Simulation summary

At the LAK + Boltzmann transport with a constant mean free path level, L12 Pt3Ga (#221) (at the r2SCAN equilibrium geometry) (remark: not checked against measurements; the lattice has imaginary phonons at 295 K in one or more functionals) shows a three-axis average of the transverse orbital MR at a field-mean free path product of 100 T nm of 0.80 %, a three-axis average of the transverse orbital MR at a field-mean free path product of 1000 T nm of 33 %, a longitudinal Lorentz-force magnetoresistance Δρ/ρ0 (three-axis mean, B × mean free path = 100 T nm) of 0.65 % and a longitudinal Lorentz-force magnetoresistance Δρ/ρ0 (three-axis mean, B × mean free path = 1000 T nm) of 27 %.